Simulation summary

Cu3In2AlO6 (C2/m), [001] axis strained uniaxially by +4.5% by PBE → longest distance from In to its first shell of neighbours 2.234 Å, mean transverse strain -1.868 %
AuIn3 (C2/m), (001) in-plane biaxial strain of -0.75% by PBEsol → longest distance from In to its first shell of neighbours 3.548 Å, strain normal to the (001) plane 0.680 %
ScCu2InO4 (C2/m), (010) in-plane biaxial strain of -1.5% by PBEsol → longest distance from In to its first shell of neighbours 2.164 Å, strain normal to the (010) plane 1.487 %
ordered In0.2Ga0.8As (Imm2), (001) in-plane biaxial strain of +2% by PBE → longest distance from In to its first shell of neighbours 2.681 Å, strain normal to the (001) plane -1.812 %
InGa2N3 (Cm), (001) in-plane biaxial strain of -1% by PBEsol → longest distance from In to its first shell of neighbours 2.139 Å, strain normal to the (001) plane 0.858 %
AgIn (Pm), (001) in-plane biaxial strain of -1.6% by r2SCAN → longest distance from In to its first shell of neighbours 4.069 Å, strain normal to the (001) plane 2.205 %
Sc2AlIn3N6 (P1), (010) in-plane biaxial strain of -1.5% by PBE → longest distance from In to its first shell of neighbours 2.219 Å, strain normal to the (010) plane 1.492 %
In2B3N5 (Fmm2), at 0.5 GPa by rev-vdW-DF2 → longest distance from In to its first shell of neighbours 2.062 Å, change in volume -1.171 %